DFT (r2SCAN) gives Ba2Mg3GeSb2 (P63/mmc) (gap: HSE06, wavelength: 589, thickness: 50) a calculated Kane energy of the transition across the least direct gap of 1.72 eV.
Boltzmann equation in PET-MAD, on a structure that the potential relaxed and DFT didn't predicts that Cs2PdSb2 (Cmcm) (temperature: 300) has a mean lattice thermal conductivity at 300 K by the Boltzmann equation in a learned potential of 0.42 W/(m K), a lattice thermal conductivity in its best direction at 300 K by the Boltzmann equation in a learned potential of 0.49 W/(m K), a lattice thermal conductivity in its worst direction at 300 K by the Boltzmann equation in a learned potential of 0.34 W/(m K), a ratio of the best direction's lattice thermal conductivity to the worst's at 300 K by the Boltzmann equation in a learned potential of 1.47, a mean lattice thermal conductivity with one isotope of each element at 300 K by the Boltzmann equation in a learned potential of 0.42 W/(m K) and a mean width of the phonons, as a share of their frequency, at 300 K by the Boltzmann equation in a learned potential of 4.5 %.
the Bethe-Salpeter equation for an X-ray absorption spectrum (on r2SCAN's bands) gives (HF)(NF3) (P21) a cross-section at the first peak of the N K edge by the Bethe-Salpeter equation of 25.255 Mb.
DFT (r2SCAN) predicts that Pd3PtAl3Si (R3) has a volume of 14.3 Å³/atom.